First-principles data

optB88-vdW//rev-vdW-DF2 predicts that AlH3(ads) → AlH2(ads) + H(ads) on Al3Sc(111) with mixed Al/Sc termination (remark: this method puts whole depositions too far uphill) has an energy of reaction with all species adsorbed separately of -0.39 eV.